First-principles data

Crystal, Symmetry, Case, Theory, Remark, Result
MoNiP, "Pnma, #62", "(001) slab, d_slab = 10.4 Å", vdW-DF2, doubtful: it includes the strain energy of another functional's geometry, surface energy 1.2 J/m²
MgV2O6, "C2/m, #12", "Br at the O position (Br_O) (2-fold site), site fraction 1/36", LDA, doubtful: it includes the strain energy of another functional's geometry, substitution energy 2.4 eV